We ran MACE-MPA-0 (machine-learned potential) on Y2AlCoO6 (space group P-6m2) (remark: not the ground state) and found that its volume is 12.4 Å^3/atom.